Calculated properties

Compound	Space group	System	Theory	Remark	¹⁴N isotropic hyperfine coupling constant [MHz]	b(¹⁴N) in A∥ = a + 2b [MHz]	¹⁴N NQCC [MHz]	Voronoi spin population of the atom [electrons]
β-Si3N4	P63/m, no. 176	pair made of a substitutional Al impurity at the Si site and a N vacancy, charge +1, spin 1/2, on the N site with 3 Si at a mean 1.73 Å, about Cs symmetry, nucleus: N with 3 Si at 1.69 to 1.76 Å, 1.69 Å from the atom with the most spin, mean of 2 alike, the higher in isotropic coupling's size of 2 such	DD-PBE0 on HSE06 geometries	this charge is never the stable one	6.13	1.69	-2.25	0.031